Relaxed structures from a DFT study of a free-standing (0001) film of 6 cation layers cut from wurtzite (P63mc) ZnO; bare

They can include metastable forms, forms that only their symmetry keeps from distorting, and reference structures, such as a clean host or a free molecule. Many lattices were held, and may come from another functional. Learned potentials proposed many of the starting structures, and made any amorphous part.

A film (6 O and 6 Zn atoms), relaxed in r2SCAN+rVV10:
12
Lattice="3.2307 0 0 1.6153 2.7978 0 0 0 26.7" pbc="T T F"
O 3.23 1.848 7.005
Zn 1.615 0.915 7.232
O 1.614 0.918 9.406
Zn 3.229 1.851 9.751
O 3.228 1.856 11.902
Zn 1.613 0.923 12.262
O 1.612 0.924 14.408
Zn 3.227 1.857 14.759
O 3.226 1.859 16.916
Zn 1.611 0.926 17.264
O 1.613 0.926 19.471
Zn 3.228 1.859 19.695
